Computed values

According to rev-vdW-DF2, the band of the antisymmetric C-H stretch of CH2 bonded to C and N (one mode per cell) at the reacting site after the step O-H* + Hf(NEt2)4 → O-Hf(NEt2)3* + HNEt2 on SiO₂(101) (α-cristobalite, 4.9 single silanols/nm²) (1.6 nm² supercell) (remark: the product may have lower forms) has a mean length of the stretching bonds of 1.104 Å.